DFT results

Task: estimate the DFT-PBE result for the alpha-zirconium(11-20) surface (9.7 Å thick film).
Answer: avg. NN distance r<sub>NN</sub> 3.060 angstrom, slab thickness between the outermost nuclei 7.796 angstrom and minimum distance between any two atoms 3.042 angstrom

Task: estimate the DFT (LDA) result for the (100) surface of MnP-type WP [Pnma] (8.5 Å film).
Answer: avg. NN distance r<sub>NN</sub> 2.421 angstrom, slab thickness between the outermost nuclei 7.366 angstrom and minimum distance between any two atoms 2.392 angstrom

Q: What does DFT-PBEsol give for the (10-10) surface of TiMoN2 [P-3m1] (9.8 Å film)?
A: The avg. NN distance r<sub>NN</sub> is 2.075 angstrom, the slab thickness between the outermost nuclei is 8.592 angstrom and the minimum distance between any two atoms is 1.967 angstrom.

Task: estimate the DFT-PBE result for the Fe1 Pd1(11-20) surface [R-3m] (5.4 Å thick film).
Answer: avg. NN distance r<sub>NN</sub> 2.523 angstrom, slab thickness between the outermost nuclei 4.096 angstrom and minimum distance between any two atoms 2.442 angstrom

Task: estimate the DFT-PBE result for the pyrite-type palladium diarsenide(001) surface (12.2 Å thick film).
Answer: avg. NN distance r<sub>NN</sub> 2.467 angstrom, slab thickness between the outermost nuclei 10.23 angstrom and minimum distance between any two atoms 2.450 angstrom

Task: estimate the DFT-PBE result for the (11-20) surface of CdHgSe2 [P3m1] (6.6 Å film).
Answer: avg. NN distance r<sub>NN</sub> 2.638 angstrom, slab thickness between the outermost nuclei 4.748 angstrom and minimum distance between any two atoms 2.602 angstrom

Q: What does DFT-PBEsol give for the Al2 Ni1 Zn1 Zr2(010) surface [C2/m] (3.8 Å thick film)?
A: The avg. NN distance r<sub>NN</sub> is 2.574 angstrom, the slab thickness between the outermost nuclei is 2.795 angstrom and the minimum distance between any two atoms is 2.393 angstrom.

Task: estimate the DFT-PBEsol result for the Ru2 Si1(001) surface [Pnma] (14.8 Å thick film).
Answer: avg. NN distance r<sub>NN</sub> 2.423 angstrom, slab thickness between the outermost nuclei 13.29 angstrom and minimum distance between any two atoms 2.333 angstrom

Q: What does DFT (LDA) give for the Al2 Ru1(110) surface [Fm-3m] (10.2 Å thick film)?
A: The avg. NN distance r<sub>NN</sub> is 2.455 angstrom, the slab thickness between the outermost nuclei is 8.232 angstrom and the minimum distance between any two atoms is 2.426 angstrom.

Task: estimate the DFT-PBEsol result for the CrB-type nickel monoboride(001) surface (5.9 Å thick film).
Answer: avg. NN distance r<sub>NN</sub> 1.922 angstrom, slab thickness between the outermost nuclei 4.362 angstrom and minimum distance between any two atoms 1.787 angstrom

Q: What does DFT-PBE give for the Pd5 Ti3(110) surface [P4/mmm] (4.7 Å thick film)?
A: The avg. NN distance r<sub>NN</sub> is 2.549 angstrom, the slab thickness between the outermost nuclei is 2.335 angstrom and the minimum distance between any two atoms is 2.527 angstrom.

Task: estimate the DFT-PBE result for the Al2 In1 N5 Sc2(110) surface [C2/m] (11.7 Å thick film).
Answer: avg. NN distance r<sub>NN</sub> 2.008 angstrom, slab thickness between the outermost nuclei 11.13 angstrom and minimum distance between any two atoms 1.872 angstrom

Q: What does r2SCAN+D3(BJ) give for a sheet of Sb6SSe4Te4 [Cm] (2 layers)?
A: The avg. NN distance r<sub>NN</sub> is 2.877 angstrom, the z<sub>max</sub> − z<sub>min</sub> of the atomic positions is 17.05 angstrom and the average interlayer distance d is 9.976 angstrom.

Q: What does DFT (LDA) give for the (010) surface of Ti6C5N [C2/m] (4.5 Å film)?
A: The avg. NN distance r<sub>NN</sub> is 2.078 angstrom, the slab thickness between the outermost nuclei is 3.017 angstrom and the minimum distance between any two atoms is 2.030 angstrom.

Task: estimate the DFT-PBEsol result for the (10-10) surface of ScHf5 [P-62m] (9.5 Å film).
Answer: avg. NN distance r<sub>NN</sub> 3.007 angstrom, slab thickness between the outermost nuclei 7.648 angstrom and minimum distance between any two atoms 2.979 angstrom

Q: What does DFT-PBE give for the Pb1 S2 Sn1(10-10) surface [R-3m] (7.3 Å thick film)?
A: The avg. NN distance r<sub>NN</sub> is 2.689 angstrom, the slab thickness between the outermost nuclei is 6.467 angstrom and the minimum distance between any two atoms is 2.626 angstrom.